| compound | symmetry | case | method | remark | result |
|---|---|---|---|---|---|
| MoBr4* + Si* → MoBr3* + SiBr* on Mo(110) (10.7 Si/nm² precoverage) | - | slab area 1.12 × 10⁻¹⁴ cm² per cell | harmonic transition-state theory on RPBE//rev-vdW-DF2 | an adsorbed state may be short-lived; may be too fast, as any rise to the separated fragments isn't counted | log10 of the forward rate constant in site⁻¹ s⁻¹ at 200 °C and unit coverages 7.5; log10 of the forward rate constant in site⁻¹ s⁻¹ at 300 °C and unit coverages 8.3; log10 of the forward rate constant in site⁻¹ s⁻¹ at 400 °C and unit coverages 8.9 |
| cubic Y2O3 | Ia-3 | Ca on Y's site, on the Y site with 6 O neighbours at a mean 2.28 Å, net spin 2 μB at charge +1 and 1 μB at charge 0 | HISS | the same atoms are lower as another defect; the host also self-traps holes; from an extrapolated curve; such barriers missed their lab check, and real ones can be far lower | Eb,p (classical, CC diagram, q = 0 before capture) 0.04 eV; Marcus-theory energy barrier to hole capture, initial charge 0 0.04 eV |
| an O vacancy near the interface of SiO2 on the polar faces of 4H-SiC | - | 2.6 Å into the amorphous SiO2 from interface 1, the Si face, (0001), of 4H-SiC against SiO2 | HISS | one site in one model; shallow levels aren't counted | most stable defect charge state at the valence-band edge of 4H-SiC 2 e; stable charge state for EF at the 4H-SiC conduction band minimum 0.00 e |
| the reaction CH2CCH(CH2)O* + O* → CH2CH(O)CCH* + OH* on Rh(100) | - | - | harmonic transition-state theory on r2SCAN+rVV10//rev-vdW-DF2 | the same calculation in rev-vdW-DF2 missed its lab check on barriers; a lower path, on which other bonds change too, may exist | log10 of the forward rate constant in site⁻¹ s⁻¹ at 200 °C and unit coverages 1.3; log10 of the forward rate constant in site⁻¹ s⁻¹ at 300 °C and unit coverages 3.3; log10 of the forward rate constant in site⁻¹ s⁻¹ at 400 °C and unit coverages 4.7; log10 of the reverse reaction rate per site in s⁻¹ at unit coverages and 300 °C 0.0 |
| reactant complex of the gas-phase ligand exchange Rh(C2H4)2(acac) + AlCl3 → Rh(C2H4)2Cl + Al(acac)Cl2 | - | singlet; acac: acetylacetonate | PW6B95-D3(BJ)//ωB97X-D3(BJ) | not checked against measurements | enthalpy at 298 K with respect to the infinitely separated reactants -137.0 kJ mol⁻¹ |
| the aqueous cleavage of the W-O bond of WO2(OH)-OWO2OH (a cluster model of WO3) by H3PO4 | - | 1 further explicit water, etchant at 1 mol/L, a path on which the metal first binds the new group | ωB97M-V/SMD//B3LYP-D4 | this method missed its lab check; includes the metal's uptake of water; the metal may hold too few waters; forms with a further bridge, which can be much lower, were left out | relative free energy of the product complex (PC) at 25 °C, with the sum of the isolated reactants set to zero 0.6 kJ mol⁻¹ |
| amorphous ZrO2 | - | reaction Zr-O + HBr → Zr-Br + H-O of one molecule with one Zr-O bond, at one 2.18 Å bond picked as typical, with the attacked Zr bonded to 7 O, and the leaving O to 3 Zr at angles of 102° and 103° to the bond | rev-vdW-DF2 on r2SCAN+rVV10 geometries | not checked against measurements; a learned potential made the glass; other bonds change too; the search is unsure in glasses with a metal | relative energy ΔE of the reactant complex (free gas + empty glass = 0) 4.01 eV |
| TaKO3 | Pm-3m | (100) cleavage, cubic perovskite, interplanar spacing 2.00 Å at the cleavage plane, asymmetric termination with K+O on one face and Ta+O on the other | r2SCAN meta-GGA | may depend on the slab's thickness; on a k-mesh that may miss the band edges | calculated band gap of the widely separated, unrelaxed cleaved halves 0.00 eV |
| 4H-SiC | - | H_{i}-V_{C} pair, at the h site of C, total magnetic moment 1 μ_B for q = +2 and 0 μ_B for q = +1, metastable configuration for q = +1 | HISS | one charge is never the lowest (negative U) | offset ΔQ of the potential energy curve minima for charge states +2 and +1 1.86 amu^½ Å; peak atomic displacement for the +2/+1 charge-state pair 0.18 angstrom |
| intermediate in the gas-phase ligand-exchange reaction Co(CH2CHCH2)(CO)3 + AlI3 → CoI(CO)3 + Al(CH2CHCH2)I2 | - | singlet, with both the reactant and the product bonds | ωB97X-V | - | r(Co–C) of the scissile bond 2.12 angstrom; Co-C Mayer bond order (bond broken by the reaction) 1.10; r(Al–I) of the scissile bond 2.69 angstrom; Al-I Mayer bond order (bond broken by the reaction) 0.63; d(Co–I) for the bond formed by the reaction 2.61 angstrom; Co-I Mayer bond order (bond formed by the reaction) 0.62 |
| HfO2 | Pca21 | Ti on Hf's site next to interstitial O, charge -1, spin 1/2, about C1 symmetry, nucleus: Ti with 7 O at 1.86 to 2.44 Å, part of the defect, 2.96 Å from the atom with the most spin | HSE06 hybrid DFT | this charge is never the stable one; the electron may be partly the host's own | net spin within the atom's Voronoi cell -0.016 electrons; s contribution to the site's PAW-sphere spin magnetisation -0.001 electrons; PAW-sphere p spin population of the atom -0.001 electrons; d-projected spin magnetization within the atom's PAW sphere -0.016 electrons |
| InP | F-43m | H_i at the 90° In-core Shockley partial, Burgers vector 1/6⟨112⟩, line along ⟨110⟩, glide plane (111), core structure: glide set, with the double-period reconstruction, one defect per 16.7 Å of line | r2SCAN meta-GGA | this method missed its lab check in Si; includes the potential of a charged line, which depends on the cell | defect–dislocation interaction energy at defect charge q = +1, with attraction counted as positive 1.19 eV |